First-principles data

RPBE on r²SCAN geometries predicts that In migration by the vacancy mechanism in V2AlC in P63/mmc (on Al's site, paired with a vacancy of Al) (remark: not checked against measurements) has a solute-vacancy binding energy (positive if they attract) of 0.18 eV. RPBE on r²SCAN geometries gives potassium diffusing by the vacancy mechanism in niobium trialuminide in No. 139 (substituting for Al, as a complex with a vacant Al site) (remark: not checked against measurements) a solute-vacancy binding energy (positive if they attract) of 0.26 eV. optB86b-vdW on r²SCAN geometries predicts that Sb migration by the vacancy mechanism in WSi2 in I4/mmm (on Si's site, paired with a vacancy of Si) (remark: not checked against measurements; may not be converged with the cell's size) has a solute-vacancy binding energy (positive if they attract) of 1.01 eV. optB86b-vdW on r²SCAN geometries gives potassium diffusing by the vacancy mechanism in OsAl in No. 221 (substituting for Al, as a complex with a vacant Al site) (remark: not checked against measurements; in the lowest pair an atom of Os has filled the Al vacancy and left its own site empty) a solute-vacancy binding energy (positive if they attract) of 1.81 eV. RPBE on r²SCAN geometries predicts that platinum diffusing by the vacancy mechanism in titanium disilicide in No. 63 (Ti-site substitution plus Ti vacancy, a < c < b cell convention) (remark: not checked against measurements) has a solute-vacancy binding energy (positive if they attract) of 0.26 eV. DFT-r2SCAN predicts that iron diffusing by the vacancy mechanism in Nb4N3 in No. 139 (substituting for Nb, as a complex with a vacant Nb site) (remark: not checked against measurements) has a solute-vacancy binding energy (positive if they attract) of 0.10 eV. PBEsol on r²SCAN geometries predicts that antimony diffusing by the vacancy mechanism in niobium carbide in No. 225 (substituting for C, as a complex with a vacant C site) (remark: not checked against measurements; the ideal crystal is unstable in this method) has a solute-vacancy binding energy (positive if they attract) of -0.01 eV. RPBE on r²SCAN geometries gives manganese diffusing by the vacancy mechanism in molybdenum disilicide in No. 139 (substituting for Mo, as a complex with a vacant Mo site) (remark: not checked against measurements; may not be converged with the cell's size) a solute-vacancy binding energy (positive if they attract) of 0.12 eV. PBEsol on r²SCAN geometries gives titanium diffusing by the vacancy mechanism in zirconium diboride in No. 191 (substituting for Zr, as a complex with a vacant Zr site) (remark: not checked against measurements; may not be converged with the cell's size) a solute-vacancy binding energy (positive if they attract) of 0.06 eV. optB86b-vdW on r²SCAN geometries predicts that zinc diffusing by the vacancy mechanism in trinickel silicide in No. 221 (substituting for Ni, as a complex with a vacant Ni site) (remark: not checked against measurements) has a solute-vacancy binding energy (positive if they attract) of 0.15 eV. PBEsol on r²SCAN geometries predicts that rhenium diffusing by the vacancy mechanism in tungsten carbide in No. 187 (substituting for W, as a complex with a vacant W site) (remark: not checked against measurements) has a solute-vacancy binding energy (positive if they attract) of 0.13 eV. optB86b-vdW on r²SCAN geometries gives calcium diffusing by the vacancy mechanism in dimolybdenum carbide in No. 60 (Mo-site substitution plus Mo vacancy, a < c < b cell convention) (remark: not checked against measurements) a solute-vacancy binding energy (positive if they attract) of 1.26 eV. optB86b-vdW on r²SCAN geometries predicts that Ti migration by the vacancy mechanism in RuSi in Pm-3m (on Si's site, paired with a vacancy of Si) (remark: not checked against measurements) has a solute-vacancy binding energy (positive if they attract) of 0.15 eV. optB86b-vdW on r²SCAN geometries gives lithium diffusing by the vacancy mechanism in iridium monosilicide in No. 62 (Si sublattice, paired with V_Si, lattice parameters b < a < c) (remark: not checked against measurements) a solute-vacancy binding energy (positive if they attract) of 0.17 eV. optB86b-vdW on r²SCAN geometries predicts that rhodium diffusing by the vacancy mechanism in Ni2Al3 in No. 164 (substituting for Al, as a complex with a vacant Al site) (remark: not checked against measurements; the host rearranges differently round the pair and the lone vacancy; in the lowest pair an atom of Ni has filled the Al vacancy and left its own site empty) has a solute-vacancy binding energy (positive if they attract) of 0.46 eV. DFT-r2SCAN predicts that Ag migration by the vacancy mechanism in HfC in Fm-3m (on Hf's site, paired with a vacancy of Hf) (remark: not checked against measurements) has a solute-vacancy binding energy (positive if they attract) of 2.90 eV.